DFT results

hydroxyl-covered hexagonal La2O3(0001) bearing 10.0 OH groups per square nanometer, O atom (in CHO2; bonded to C; accepting an H bond from O) of reacted HCOOH (split into CHO2 (on La) and H (on O)), adsorbed at a surface density of 0.83 × 10¹⁴ per cm² by PBEsol ΔSCF on r²SCAN+rVV10 geometries (remark: its lab check passed, but had no case like this; one of several forms of this termination; the surface is metastable, as it has a lower form; the substrate's O line converged slowly; other products may be lower; a little less sure, as it converged slowly) -> ΔEB(O 1s) relative to the substrate line 2.92 eV
amorphous SiO2 on amorphous InGaZnO4 (model 2), O atom (bonded to 2 Si at 1.60 to 1.62 Å with an angle of 131°; 2.3 Å from the defect's centre; 3.8 Å into the amorphous SiO2 from the interface) at an O vacancy with added 2 F (charge 0; 5.3 Å into the amorphous SiO2 from the interface) in a stack by HSE06 ΔSCF (remark: atoms' shifts narrowly missed their lab check; one small model of the interface) -> O 1s core-level shift relative to the same atom in the defect-free structure 0.35 eV
alpha-tin monoxide, Na_Sn, charge -1, atom: O with 3 Sn at 2.13 to 2.16 Å and 1 Na at 2.30 Å, 2.3 Å from the defect by r²SCAN ΔSCF (remark: such values missed their lab check) -> binding-energy shift of the O 1s photoemission peak from its position in the defect-free material -0.50 eV, O 1s BE shift due to initial-state effects, relative to the perfect lattice -0.68 eV, screening contribution to the O 1s binding-energy shift with respect to the pristine crystal 0.18 eV
monoclinic zirconia, Hf_Zr-F_i associate, charge -1, atom: O with 2 Zr at 2.07 Å, 1 Hf at 2.13 Å and 1 F at 2.45 Å, 2.1 Å from the defect by PBEsol ΔSCF on r²SCAN geometries (remark: such values missed their lab check) -> O 1s core-level shift relative to the same site in the perfect crystal -0.25 eV, O 1s BE shift referenced to the mean over O sites in the pristine host -0.47 eV
amorphous In-Ga-Zn oxide (In:Ga:Zn = 5:1:3), O atom (of a hydroxyl; neighbours Zn at 2.06 Å (which has 4 O), Zn at 2.09 Å (4 O), In at 2.27 Å (4 O); H at 0.987 Å; 0.99 Å from the defect) at an O vacancy holding two H (charge +2; as one H on metal and a hydroxyl; the missing O was bonded to 2 In, 1 Ga and 1 Zn; nearest metals In at 2.2 Å, Zn at 2.2 Å, In at 2.3 Å, Ga at 2.3 Å and In at 3.4 Å) by r²SCAN ΔSCF (remark: a learned potential made the glass; without the cell's charged background, about 0.2 eV higher per unit of positive charge) -> O 1s core-level binding energy shift relative to the O average in the defect-free film 1.61 eV
a-HfO2-coated a-Al2O3, O atom (bonded to 2 Al at 1.74 to 2.12 Å and 1 Hf at 1.99 Å; 0.5 Å into the amorphous Al2O3 from the interface) in a stack by r²SCAN ΔSCF on HSE06 geometries (remark: atoms' shifts narrowly missed their lab check; one small model of the interface) -> O 1s binding energy shift relative to the average inside the amorphous Al2O3 0.08 eV
amorphous In-Ga-Zn oxide (In:Ga:Zn = 5:1:6), O atom (neighbours Zn at 1.96 Å (which has 4 O), Zn at 1.98 Å (4 O), Zn at 2.03 Å (4 O), In at 2.20 Å (5 O); 2.44 Å from the defect) at an O vacancy (charge 0; the missing O was bonded to 2 In and 2 Zn; nearest metals In at 1.6 Å, In at 1.9 Å, Zn at 2.3 Å, Zn at 2.7 Å and Zn at 2.9 Å) by HSE06 ΔSCF on r²SCAN geometries (remark: not checked against measurements; a learned potential made the glass) -> O 1s core-level binding energy shift relative to the O average in the defect-free film 0.54 eV
amorphous HfO2 on amorphous In2O3, O atom (bonded to 1 H at 0.98 Å and 2 In at 2.15 to 2.18 Å; bonded to the added H; 5.6 Å into the amorphous In2O3 from the interface) at Al on In's site with added H (charge +3; 4.1 Å into the amorphous In2O3 from the interface) in a stack by r²SCAN ΔSCF on HSE06 geometries (remark: atoms' shifts narrowly missed their lab check; one small model of the interface; includes a wider rearrangement of the stack) -> O 1s CLS vs. mean BE inside defect-free a-In2O3 2.13 eV
amorphous phase of In-Ga-Zn-O with 10:1:1 cation stoichiometry, O atom (of a hydroxyl; neighbours In at 2.13 Å (which has 5 O), In at 2.16 Å (6 O); H at 0.986 Å; 0.99 Å from the defect) at interstitial H (charge -1; as a hydroxyl; nearest metals In at 2.4 Å, In at 2.5 Å, In at 2.7 Å, In at 2.9 Å and Ga at 3.2 Å) by r²SCAN ΔSCF (remark: a learned potential made the glass; it may ionize in a larger cell; metals trap two of the electrons, and in HSE06 such forms are almost never as stable as charge +1; includes a lasting rearrangement of the glass; without the cell's charged background, about 0.2 eV higher per unit of positive charge) -> O 1s core-level binding energy shift relative to the O average in the defect-free film 0.93 eV
OH-covered β-Ga2O3(010) (terminal hydroxyl density 5.8 nm⁻², bridging hydroxyl density 5.8 nm⁻²), O atom (bonded to O and Ga of the surface; accepting an H bond from O) of reacted atomic O (turned into HO2 (with OH from the slab, on Ga)), adsorbed at a surface density of 0.73 × 10¹⁴ per cm² by r²SCAN ΔSCF on r²SCAN+rVV10 geometries (remark: not checked against measurements; other products may be lower; less sure, as electrons probably drifted into a level that the hole pulls down) -> oxygen 1s core-electron binding energy shift (ΔCEBE) from O bonded to 2 H in gaseous H2O -2.48 eV, screening term in ΔEB(O 1s) relative to O bound to 2 H in H2O(g) -3.39 eV
wurtzite ZnO(10-10) fluorinated to 11.9 F/nm², O atom (in C5H7O2; bonded to C, and to 2 Zn of the surface) of reacted acetylacetone (enol) (split into C5H7O2 (on Zn) and H (on O)), adsorbed at a surface density of 0.75 × 10¹⁴ per cm² by HSE06 ΔSCF on r²SCAN+rVV10 geometries (remark: not checked against measurements; the surface is metastable, as it has a lower form; other products may be lower) -> shift in oxygen 1s binding energy from that of oxygen bonded to carbon in acetylacetone vapor 0.96 eV
amorphous In-Ga oxide (In:Ga = 1:1), O atom (neighbours In at 2.07 Å (which has 6 O), In at 2.16 Å (6 O), In at 2.19 Å (5 O), In at 2.21 Å (5 O)), defect-free, quenched sample 7 by HSE06 ΔSCF on r²SCAN geometries (remark: not checked against measurements; a learned potential made the glass) -> O 1s core-level binding energy shift relative to the O average in the defect-free film 0.20 eV
amorphous InZnO_x (In/Zn = 1/3), O atom (neighbours Zn at 1.89 Å (which has 4 O), Zn at 1.94 Å (3 O), In at 2.08 Å (5 O); 2.73 Å from the defect) at an O vacancy with one H 3.0 Å away (charge -1; as H on metal; the missing O was bonded to 1 In and 3 Zn; the metals nearest to the vacant site are Zn at 1.4 Å, Zn at 1.5 Å, In at 2.1 Å, Zn at 2.5 Å and Zn at 3.2 Å) by r²SCAN ΔSCF (remark: not checked against measurements; a learned potential made the glass; it may ionize in a larger cell; metals trap two of the electrons, and in HSE06 such forms are almost never as stable as charge +1; without the cell's charged background, about 0.2 eV higher per unit of positive charge) -> O 1s core-level binding energy shift relative to the O average in the defect-free film -0.86 eV
SiO2 on the {0001} faces of 4H-SiC, O atom (bonded to 1 Si at 1.61 Å and 1 As at 1.83 Å with an angle of 114°; bonded to the added As; 3.0 Å into the amorphous SiO2 from the interface at the Si face (0001) of 4H-SiC) at a Si dangling bond (backed by three O) with As in place of the Si (charge 0; 4.7 Å into the amorphous SiO2 from the interface at the Si face (0001) of 4H-SiC) in a stack by HSE06 ΔSCF (remark: atoms' shifts narrowly missed their lab check; one small model of the interface) -> O 1s core-level shift relative to the same atom in the defect-free structure -0.57 eV
amorphous HfO2 film with Ti3AlC(001) top and bottom electrodes, added O atom (bonded to 1 Al at 1.82 Å and 2 Hf at 2.00 to 2.13 Å; 1.8 Å into the amorphous HfO2 from the electrode's outer plane) at interstitial O (1.8 Å into the amorphous HfO2 from the electrode's outer plane) in a stack by r²SCAN ΔSCF (remark: atoms' shifts narrowly missed their lab check; one small model of the interface; the stack's own moments are left out; the shift's zero is unsure by a few tenths of an eV) -> O 1s binding energy minus its average over sites 3 to 5.5 Å from the metal in amorphous HfO2 without the defect -0.41 eV
ZrSiO4 (space group I41/amd), La on Zr's site next to P on Si's site, charge 0, atom: O with 1 P at 1.53 Å, 1 Zr at 2.26 Å and 1 La at 2.51 Å, 1.5 Å from the defect by HSE06 ΔSCF on r²SCAN geometries (remark: such values missed their lab check) -> binding-energy shift of the O 1s photoemission peak from its position in the defect-free material 0.87 eV
HfZrO4 (space group Pc), Sc on Hf's site next to a vacancy of O, polar orthorhombic phase, Hf and Zr in alternate (001) planes, charge +1, on the O site with 2 Hf at 2.04 to 2.13 Å and 1 Zr at 2.17 Å, atom: O with 1 Hf at 2.05 Å, 1 Sc at 2.13 Å and 1 Zr at 2.18 Å, 2.1 Å from the defect by PBEsol ΔSCF on r²SCAN geometries (remark: such values missed their lab check) -> O 1s core-level shift relative to the same site in the perfect crystal 0.10 eV, O 1s BE shift referenced to the mean over O sites in the pristine host -0.12 eV
amorphous In-Zn oxide (In:Zn = 2:1), O atom (neighbours Zn at 1.87 Å (which has 4 O), Zn at 1.90 Å (4 O), Zn at 1.92 Å (4 O); 3.44 Å from the defect) at an O vacancy holding one H (charge -1; as H on metal; the missing O was bonded to 3 In; nearest metals In at 1.8 Å, In at 2.0 Å, In at 3.0 Å, In at 3.5 Å and Zn at 3.5 Å) by HSE06 ΔSCF on r²SCAN geometries (remark: not checked against measurements; a learned potential made the glass; it may ionize in a larger cell; metals trap two of the electrons, and in HSE06 such forms are almost never as stable as charge +1; includes a lasting rearrangement of the glass; without the cell's charged background, about 0.2 eV higher per unit of positive charge) -> O 1s core-level binding energy shift relative to the O average in the defect-free film -0.63 eV
m-hafnium oxide, Si_Hf-Sr_Hf associate, charge -2, atom: O with 1 Si at 1.66 Å, 1 Hf at 2.08 Å and 1 Sr at 2.41 Å, 1.7 Å from the defect by r²SCAN ΔSCF (remark: such values missed their lab check) -> O 1s core-level shift relative to the same site in the perfect crystal 0.13 eV, O 1s BE shift referenced to the mean over O sites in the pristine host -0.11 eV, O 1s initial-state CLS vs. the equivalent site in defect-free bulk -0.23 eV, ΔEB(O 1s) due to final-state effects (vs. the same site in the pristine host) 0.36 eV
amorphous ZrO2 on amorphous Al2O3, O atom (bonded to 3 Zr at 2.02 to 2.25 Å; 4.0 Å from the defect's centre; 4.8 Å into the amorphous ZrO2 from the interface) at interstitial H (charge -1; 2.0 Å into the amorphous ZrO2 from the interface) in a stack by r²SCAN ΔSCF on HSE06 geometries (remark: atoms' shifts narrowly missed their lab check; one small model of the interface) -> O 1s core-level shift relative to the same atom in the defect-free structure -0.34 eV
amorphous Ga-Zn oxide (Ga:Zn = 5:1), O atom (of a hydroxyl; neighbours Ga at 1.92 Å (which has 5 O), Ga at 1.95 Å (4 O); H at 0.989 Å; 0.99 Å from the defect) at interstitial H (charge +1; as a hydroxyl; nearest metals Ga at 2.4 Å, Ga at 2.4 Å, Ga at 2.4 Å, Ga at 2.5 Å and Ga at 2.9 Å) by LAK ΔSCF on r²SCAN geometries (remark: a learned potential made the glass; without the cell's charged background, about 0.2 eV higher per unit of positive charge) -> O 1s core-level binding energy shift relative to the O average in the defect-free film 1.77 eV
Si4O5N2/Si(001), O atom (bonded to 2 Si at 1.62 to 1.63 Å with an angle of 122°; 5.1 Å from the defect's centre; 4.5 Å into the amorphous Si4O5N2 from the other interface) at an O vacancy with added 2 F (charge 0; 1.5 Å into the amorphous Si4O5N2 from the interface) in a stack by r²SCAN ΔSCF on HSE06 geometries (remark: atoms' shifts narrowly missed their lab check; one small model of the interface) -> O 1s CLS vs. mean BE inside defect-free a-Si4O5N2 -0.30 eV
Hf0.5Zr0.5O2/SiO2 on Si(001), O atom (bonded to 1 Hf at 2.01 Å and 2 Zr at 2.18 to 2.20 Å; 2.7 Å from the defect's centre; 1.9 Å into the amorphous Hf0.5Zr0.5O2 from the SiO2/Hf0.5Zr0.5O2 interface nearest the channel's lower face) at an O vacancy (charge 0; 2.8 Å into the amorphous Hf0.5Zr0.5O2 from the SiO2/Hf0.5Zr0.5O2 interface nearest the channel's lower face) in a stack by r²SCAN ΔSCF on HSE06 geometries (remark: atoms' shifts narrowly missed their lab check; one small model of the interface; a final state kept from drawing electrons into an empty level; includes this model's interface dipole) -> O 1s XPS chemical shift from the mean line inside the amorphous SiO2 on the top face of the channel in the defect-free stack -1.89 eV
amorphous InZnO_x (In/Zn = 1/2), O atom (neighbours Zn at 1.96 Å (which has 4 O), In at 2.15 Å (5 O), In at 2.15 Å (4 O), Zn at 2.21 Å (5 O); 2.2 Å from the defect) at an O vacancy (charge +2; the missing O was bonded to 1 In and 3 Zn; nearest metals Zn at 2.0 Å, Zn at 2.1 Å, Zn at 2.5 Å, In at 2.8 Å and In at 2.9 Å) by r²SCAN ΔSCF (remark: not checked against measurements; a learned potential made the glass; includes a lasting rearrangement of the glass; without the cell's charged background, about 0.2 eV higher per unit of positive charge) -> O 1s core-level binding energy shift relative to the O average in the defect-free film 0.41 eV